First-principles data

At the r2SCAN+rVV10 level, Er-substituted wurtzite AlN (4.17% cation-site substitution) (stress-free, one quasi-random Al46Er2N48 cell, single domain) (remark: not checked against measurements) shows an elastic modulus C11 of 384 GPa, an elastic modulus C12 of 140 GPa, an elastic modulus C13 of 112 GPa, an elastic modulus C33 of 357 GPa and an elastic modulus C44 of 115 GPa.
According to r2SCAN+rVV10, erbium-doped ZrO2 in the polar Pca2_1 phase, Er on 6.25% of cation sites with compensating V_O on 1.56% of O sites ((001) film at -2% biaxial strain, one quasi-random Zr30Er2O63 cell, single domain, axis 1 the long one and 3 along the polarization as counted from fluorite) (remark: not checked against measurements) has an elastic modulus C11 of 421 GPa, an elastic modulus C22 of 380 GPa, an elastic modulus C33 of 401 GPa, an elastic modulus C23 of 144 GPa, an elastic modulus C13 of 138 GPa and an elastic modulus C12 of 196 GPa.
At the r2SCAN+rVV10 level, wurtzite ZnO with Li on 8.33% of the cation sites and compensating vacancies on 4.17% of the O sites (stress-free, one quasi-random Zn44Li4O46 cell, single domain) (remark: not checked against measurements) shows an elastic modulus C11 of 176 GPa, an elastic modulus C12 of 109 GPa, an elastic modulus C13 of 97 GPa, an elastic modulus C33 of 186 GPa and an elastic modulus C44 of 31 GPa.
According to r2SCAN+rVV10, Li and Y co-doped wurtzite ZnO (16.7% and 16.7% of cation sites, respectively) (stress-free, one quasi-random Zn32Li8Y8O48 cell, single domain) (remark: not checked against measurements) has an elastic modulus C11 of 148 GPa, an elastic modulus C12 of 104 GPa, an elastic modulus C13 of 89 GPa, an elastic modulus C33 of 154 GPa and an elastic modulus C44 of 37 GPa.
At the DFT-r2SCAN level, Mg-substituted wurtzite ZnO (33.3% cation-site substitution) ((0001) film at -1% biaxial strain, one quasi-random Zn32Mg16O48 cell, single domain) (remark: not checked against measurements) shows an elastic modulus C11 of 210 GPa, an elastic modulus C12 of 124 GPa, an elastic modulus C13 of 108 GPa, an elastic modulus C33 of 219 GPa and an elastic modulus C44 of 41 GPa.
At the r2SCAN+rVV10 level, Lu-substituted wurtzite AlN (16.7% cation-site substitution) ((0001) film at +3% biaxial strain, one quasi-random Al40Lu8N48 cell, single domain) (remark: not checked against measurements) shows an elastic modulus C11 of 297 GPa, an elastic modulus C12 of 111 GPa, an elastic modulus C13 of 114 GPa, an elastic modulus C33 of 228 GPa and an elastic modulus C44 of 118 GPa.
At the r2SCAN+rVV10 level, Be and Si co-doped wurtzite AlN (4.17% and 4.17% of cation sites, respectively) (stress-free, one quasi-random Al44Be2Si2N48 cell, single domain) (remark: not checked against measurements) shows an elastic modulus C11 of 410 GPa, an elastic modulus C12 of 139 GPa, an elastic modulus C13 of 106 GPa, an elastic modulus C33 of 387 GPa and an elastic modulus C44 of 124 GPa.
According to DFT-PBEsol, Be-substituted wurtzite ZnO (25% cation-site substitution) ((0001) film at 0% biaxial strain, one quasi-random Zn36Be12O48 cell, single domain) (remark: not checked against measurements) has an elastic modulus C11 of 234 GPa, an elastic modulus C12 of 125 GPa, an elastic modulus C13 of 109 GPa, an elastic modulus C33 of 245 GPa and an elastic modulus C44 of 49 GPa.
At the DFT-r2SCAN level, La-substituted wurtzite Al0.75Sc0.25N (16.7% cation-site substitution) ((0001) film at +1% biaxial strain, one quasi-random Al28Sc12La8N48 cell, single domain) (remark: not checked against measurements) shows an elastic modulus C11 of 215 GPa, an elastic modulus C12 of 120 GPa, an elastic modulus C13 of 110 GPa, an elastic modulus C33 of 200 GPa and an elastic modulus C44 of 71 GPa.
According to DFT-HSE06, Sc-doped wurtzite AlN with Sc on 16.7% of cation sites, filling adjacent (0001) planes one after another (stress-free, Al40Sc8N48 cell, single domain) has an elastic modulus C11 of 355 GPa, an elastic modulus C12 of 133 GPa, an elastic modulus C13 of 121 GPa, an elastic modulus C33 of 315 GPa and an elastic modulus C44 of 96 GPa.
At the DFT-PBEsol level, wurtzite AlN:Mg,Zr (25 cation% Mg, 25 cation% Zr, substituted as whole cation columns along c) (stress-free, Al24Mg12Zr12N48 cell, single domain) (remark: not checked against measurements) shows an elastic modulus C11 of 268 GPa, an elastic modulus C12 of 142 GPa, an elastic modulus C13 of 117 GPa, an elastic modulus C33 of 182 GPa and an elastic modulus C44 of 95 GPa.
At the DFT-PBEsol level, w-Al0.75Sc0.25N with 6.25% O on the anion sublattice and 2.08% compensating vacancies on the cation sublattice ((0001) film at +1% biaxial strain, one quasi-random Al35Sc12N45O3 cell, single domain) (remark: not checked against measurements) shows an elastic modulus C11 of 289 GPa, an elastic modulus C12 of 133 GPa, an elastic modulus C13 of 117 GPa, an elastic modulus C33 of 203 GPa and an elastic modulus C44 of 99 GPa.